RbMg4P2As (No. 123), uniaxial [100] strain of +1.2% by GGA-PBEsol -> lowest q = 0 optical phonon frequency ν_opt (minus sign if imaginary) 29.98 1/cm
K2SnCl2I4 (No. 12) by r²SCAN+D3(BJ)-ATM -> lowest q = 0 optical phonon frequency ν_opt (minus sign if imaginary) -28.17 1/cm
V4NiPd (No. 65) by HSE -> lowest q = 0 optical phonon frequency ν_opt (minus sign if imaginary) 84.24 1/cm
Ni2AgCuIn2 (No. 156), (11-20) in-plane biaxial strain of -3% by SevenNet-l3i5 (machine-learned potential) -> lowest q = 0 optical phonon frequency ν_opt (minus sign if imaginary) 54.03 1/cm
Cd4S2SeTe (No. 156) by GGA-PBEsol -> lowest q = 0 optical phonon frequency ν_opt (minus sign if imaginary) 24.07 1/cm, direction-averaged lattice contribution to the thermal conductivity at 300 K 3.781 W/mK, κL perpendicular to c at 300 K 4.100 W/mK, c-axis lattice thermal conductivity at 300 K 3.145 W/mK, average lattice thermal conductivity of the isotopically pure crystal at 300 K 3.846 W/mK
CdO (No. 160), uniaxial [0001] strain of +2% by LDA -> lowest q = 0 optical phonon frequency ν_opt (minus sign if imaginary) 41.92 1/cm
w-BN (No. 186), sheared by +0.75% between the [11-20] and [1-100] axes by non-SCC DFTB (tight binding) -> lowest q = 0 optical phonon frequency ν_opt (minus sign if imaginary) 461.5 1/cm
monoclinic Cu2GeS3, under uniaxial strain of +1.6% in the [001] direction, other dimensions fixed by GGA-PBEsol -> lowest q = 0 optical phonon frequency ν_opt (minus sign if imaginary) 68.60 1/cm